an interstitial H defect in the near-interface region of an amorphous Al2O3/bixbyite In2O3(001) stack (site 2.1 Å deep in the bixbyite In2O3 from interface 1, bound to 1 O (charge +1) or to 1 In (charge -1)) was studied in hybrid DFT (HSE06) (remark: one site in one model), where its net spin moment, q = -1 equals 0.00 μ_B, its shortest bond distance from the H atom, to a neighbouring In, charge state -1 equals 1.878 Å and its IAO charge of the H atom, charge state -1 equals -0.25 e.

one Br atom on suspended monolayer h-BN with a tetravacancy from removing one N and its three nearest neighbours, its 6 edge atoms each passivated by one H (at its landing site) was studied in HSE06-D3(BJ) on r2SCAN+rVV10 geometries, where its total spin moment Ms equals 1 μ_B and its calculated E_LUMO − E_HOMO at Γ (74 sheet atoms per periodic cell) equals 1.25 eV.

an O vacancy with 2 N in place of 2 O beside it near the interface of orthorhombic Hf0.5Zr0.5O2(100) on amorphous Al2O3 (in the amorphous Al2O3, 0.0 Å away from interface 1) was studied in hybrid DFT (HSE06) (remark: one site in one model), where its net spin moment, q = +1 equals 1 μ_B and its max. Hirshfeld spin per atom (N, q = +1) equals 0.73 μ_B.

Within hybrid DFT (HSE06), interstitial C in the Si4O5N2/Si(001) interface region (0.7 Å into the Si from interface 2, bonded to 1 H + 3 Si at charge +2, bonded to 3 Si at charge -2) (remark: one site in one model; the defect moves or rebonds away from this site) is found to have a net spin moment, q = +2 of 0.00 μ_B, a shortest bond distance from the C atom, to a neighbouring H, charge state +2 of 1.087 Å and an IAO charge of the C atom, charge state +2 of -0.95 e.